{"compound": "ordered BiSe₀.₇₅S₁.₂₅", "space_group": "Cm", "method": "PET-OMAD-S+D3(BJ) (machine-learned potential)", "formation enthalpy [eV atom⁻¹]": -0.41}
{"compound": "RbScS₂", "space_group": "R-3m", "system": "(11-20) surface, 5.7 Å film", "method": "DFT (LDA)", "surface energy per unit area [J/m2]": 0.76}
{"compound": "Fe₅CoAu₂N₂", "space_group": "I4/mmm", "method": "DFT-PBEsol", "near-Fermi-level density of states (DOS, window half-width ≈ 0.4 eV) [states/eV per atom]": 0.948, "spin polarization near the Fermi level [%]": -54.20, "largest on-site spin moment [Bohr magnetons]": 2.404, "E_MCA (positive: easy axis, negative: easy plane) [meV per atom]": 0.140, "K_u [MJ/m³]": 2.018, "M_orb for the most magnetic atomic species [Bohr magnetons]": 0.052}
{"compound": "Sn₂BiSb₃Te₈", "space_group": "Cm", "method": "optB86b-vdW", "computed widest gap in the density of states around E_F [eV]": 0.304, "computed energy gap between occupied and unoccupied states [eV]": 0.304}